At the r²SCAN+D3(BJ)-ATM level, orthorhombic perovskite SrNbO₃(001) (5.7 Å film) shows a γ_surf of 1.47 J m-2.
According to r²SCAN, the (101) surface of TiZn in P4/mmm (4.5 Å film) has a γ_surf of 1.88 J m-2.